First-principles data

## orthorhombic gadolinium scandate (GdScO3) [Pnma], U: 5, valence: 3
r2SCAN+U, with Gd³⁺ and U = 5 eV results
band gap with the 4f electrons by r2SCAN+U: 4.93 eV